Computed values

r2SCAN run on tetragonal La₂Ni₃ZnSi₄ (P4̄m2) finished: bulk modulus B = 120 GPa
r2SCAN run on monoclinic Ti₅N₂(100) slab (C2/c) finished: surface energy γ = 2.4 J m⁻²
r2SCAN, with independent particles run on tetragonal SrIr₂Si₂ (I4/mmm), gap: HSE06 finished: layer thickness d (OD = 3, λ = 193 nm) = 66 nm, index of refraction of the film at 193 nm = 2.06, extinction coefficient k of the film at 193 nm = 1.60
r2SCAN run on LaPt2B (P6222), (10-11) surface finished: surface energy γ = 1.4 J m⁻²